Computed values

## vanadium tungsten oxide V3W2O12 (Pbcn)
DFT-r2SCAN results
largest atomic moment: 0.52 μB
magnetisation: 0.13 T
size of the spin polarisation at Fermi level: 77 %
lead of parallel spins over the best other order: 7 meV per magnetic atom

## V5O9 (P-1)
DFT-r2SCAN results
largest atomic moment: 1.21 μB
magnetisation: 0.00 T
lead of parallel spins over the best other order: -7 meV per magnetic atom